| Formula | Space group | Functional | Linear dichroism of the N K edge [Mb] | Depth of the N K edge's first peak under the conduction band by the Bethe-Salpeter equation [eV] |
|---|---|---|---|---|
| alpha-nitrogen(III) fluoride | #62 | BSE on r²SCAN | 20.29 | 9.3 |
| (CF4)(NOF3) | #160 | BSE on r²SCAN | 26.03 | 7.1 |